Simulation summary

Cu$_{4}$MgO$_{3}$ (No. 2)
functional: r2SCAN
net magnetization: 0.00 Bohr magnetons per atom

YScHfSe$_{5}$ (No. 5)
functional: r2SCAN+rVV10
net magnetization: 0.00 Bohr magnetons per atom

Ru$_{3}$P$_{4}$ (No. 6)
functional: r2SCAN+rVV10
net magnetization: 0.00 Bohr magnetons per atom

BiInWSe$_{5}$ (No. 2)
functional: r2SCAN+rVV10
net magnetization: 0.00 Bohr magnetons per atom

SnSe$_{7}$ (No. 3)
functional: r2SCAN+rVV10
net magnetization: 0.00 Bohr magnetons per atom

SiN (No. 194)
functional: r2SCAN
net magnetization: 0.00 Bohr magnetons per atom

AgBiCd2S4 (Cmmm)
functional: r2SCAN
net magnetization: 0.00 Bohr magnetons per atom

TiCr2Ir3 (Cmmm)
functional: r2SCAN
net magnetization: 0.00 Bohr magnetons per atom

Ni7Mn23O40 (C2)
functional: r2SCAN+U
net magnetization: 1.16 Bohr magnetons per atom

Bi3SbPo2Te4 (R-3m)
functional: r2SCAN+rVV10
net magnetization: 0.00 Bohr magnetons per atom

Cr$_{2}$NiIn (No. 12)
functional: r2SCAN
net magnetization: 0.01 Bohr magnetons per atom

InTa$_{2}$N$_{2}$ (No. 147)
functional: r2SCAN
net magnetization: 0.00 Bohr magnetons per atom

NiCoMnMo$_{4}$B$_{7}$N$_{7}$SeS$_{7}$Cl$_{6}$ (No. 147)
functional: r2SCAN+rVV10
remark: the magnetic order is undecided
net magnetization: 0.00 Bohr magnetons per atom

Mn$_{3}$MoN$_{4}$ (No. 215)
functional: r2SCAN
net magnetization: 0.00 Bohr magnetons per atom

Co$_{3}$P$_{4}$ (No. 12)
functional: r2SCAN+rVV10
net magnetization: 0.00 Bohr magnetons per atom

BaSr$_{5}$As$_{3}$ (No. 69)
functional: r2SCAN
net magnetization: 0.00 Bohr magnetons per atom

BiScIrO$_{6}$ (No. 33)
functional: r2SCAN+rVV10
net magnetization: 0.00 Bohr magnetons per atom

α-PbAlO(BO$_{3}$)
functional: r2SCAN+U+rVV10
net magnetization: 0.00 Bohr magnetons per atom

Co5Ir2Ga (Amm2)
functional: r2SCAN
net magnetization: 1.35 Bohr magnetons per atom

Y$_{2}$Se$_{3}$ (No. 167)
functional: r2SCAN+rVV10
net magnetization: 0.00 Bohr magnetons per atom

BaZnSb$_{2}$O$_{5}$ (No. 99)
functional: r2SCAN
net magnetization: 0.00 Bohr magnetons per atom

ilmenite MgSnO$_{3}$
functional: r2SCAN
net magnetization: 0.00 Bohr magnetons per atom

Cs$_{8}$AuTl$_{6}$In$_{5}$ (No. 167)
functional: r2SCAN+rVV10
net magnetization: 0.00 Bohr magnetons per atom

Al$_{2}$TeS$_{5}$ (No. 26)
functional: r2SCAN+rVV10
net magnetization: 0.00 Bohr magnetons per atom